{"compound": "Ce-substituted cubic SrTiO₃ (Pm-3m) ([Ce] = 1.0×10²¹ cm⁻³, 6.25% of Sr sites)", "system": "periodic dopants in the neutral charge state, lattice vectors of the r2SCAN-relaxed undoped host, spin-orbit effects omitted", "method": "TASK on r²SCAN geometries", "remark": "not checked against measurements; forms that distort the whole host were lower", "mean energy of the second-lowest minority-spin Ce f level in the conduction band (above the valence band edge) [eV]": 5.06, "bottom of the second-lowest minority-spin Ce f level in the conduction band (above the valence band edge) [eV]": 5.01, "top of the second-lowest minority-spin Ce f level in the conduction band (above the valence band edge) [eV]": 5.14, "filling of the second-lowest minority-spin Ce f level in the conduction band [%]": 0.0, "share on Ce of the second-lowest minority-spin Ce f level in the conduction band [%]": 63}